Simulation summary

Q: What does binary-encounter-Bethe (BEB) theory on G0W0 levels//ωB97X-D3(BJ) give for gaseous MoO2FCl (name: chlorofluorodioxomolybdenum) (remark: not checked against measurements)?
A: The electron-impact ionization rate coefficient (Maxwellian electrons, kT = 2 eV) is 8.5e-17 m³/s, the electron-impact ionization rate coefficient (Maxwellian electrons, kT = 3 eV) is 1.1e-15 m³/s, the electron-impact ionization rate coefficient (Maxwellian electrons, kT = 5 eV) is 9.4e-15 m³/s and the electron-impact ionization rate coefficient (Maxwellian electrons, kT = 10 eV) is 6e-14 m³/s.

Q: What does binary-encounter-Bethe (BEB) theory on G0W0 levels//ωB97X-D3(BJ) give for gaseous GaMe2(SMe) (name: (methanethiolato)dimethylgallium) (remark: not checked against measurements)?
A: The electron-impact ionization rate coefficient (Maxwellian electrons, kT = 2 eV) is 6.1e-16 m³/s, the electron-impact ionization rate coefficient (Maxwellian electrons, kT = 3 eV) is 4.4e-15 m³/s, the electron-impact ionization rate coefficient (Maxwellian electrons, kT = 5 eV) is 2.6e-14 m³/s and the electron-impact ionization rate coefficient (Maxwellian electrons, kT = 10 eV) is 1.3e-13 m³/s.

Task: estimate the binary-encounter-Bethe (BEB) theory on Hartree-Fock orbitals with an ωB97M-V threshold result for gaseous Co(EtCp) (name: (ethylcyclopentadienyl)cobalt) (remark: not checked against measurements).
Answer: electron-impact ionization rate coefficient (Maxwellian electrons, kT = 2 eV) 1.3e-15 m³/s

Task: estimate the binary-encounter-Bethe (BEB) theory on Hartree-Fock orbitals with an ωB97M-V threshold result for gaseous RuBr(CO)2 (name: bromodicarbonylruthenium) (remark: not checked against measurements).
Answer: electron-impact ionization rate coefficient (Maxwellian electrons, kT = 2 eV) 3.9e-16 m³/s